| formula | case | functional | remark | result |
|---|---|---|---|---|
| reaction Si(CH3)2(N(C(CH3)(NCH3))(CH3))* → Me-amd* + Si(CH3)2* on Ru(0001) | Me-amd: N,N'-dimethylacetamidinate | harmonic transition-state theory on RPBE//rev-vdW-DF2 | - | log10 of the forward rate constant in s⁻¹ at 200 °C 12.0; log10 of the forward rate constant in s⁻¹ at 300 °C 12.4; log10 of the forward rate constant in s⁻¹ at 400 °C 12.6; log10(k_rev/s⁻¹) at 300 °C, per site at unit coverages 5.3 |
| the reaction MoO2Cl2* → MoOCl2* + O* on Mo(110) precovered with 10.7 NH per nm² | 1.12 nm² cell | harmonic transition-state theory on rev-vdW-DF2 | this method missed its lab check on clean surfaces' barriers; the layer rearranges into a higher form than its reference, and a lower one may exist; may be too fast, as any rise to the separated fragments isn't counted | log10 of the forward rate constant in s⁻¹ at 200 °C 2.9; log10 of the forward rate constant in s⁻¹ at 300 °C 4.7; log10 of the forward rate constant in s⁻¹ at 400 °C 6.0; log10(sr) at 300 °C, with sr the reactive sticking coefficient without blocking by the layer 0.0 |